crystal & space group & functional & remark & E$_f$ [eV per atom] \\
\hline
Mn-Pt compound Mn$_3$Pt & P6$_3$/mmc & r2SCAN & - & 0.15 \\
HfTiSSe$_2$Te & Pm & SCAN+rVV10 & doubtful: it includes the strain energy of another functional's geometry & -1.30 \\